First-principles data

sublimation 1/4 Mg4(OiPr)4(Me)4(s) → MgC4H10O(g), crystal of discrete molecules packed in P2/c, 2 f.u. in the primitive cell
functional: PBE0-D4//rev-vdW-DF2
remark: the same calculation in rev-vdW-DF2 missed its lab check on differences between like compounds
ΔE_sub (static, no vibrations): 233.3 kJ mol⁻¹
ΔH_subl at T = 298 K: 228.0 kJ mol⁻¹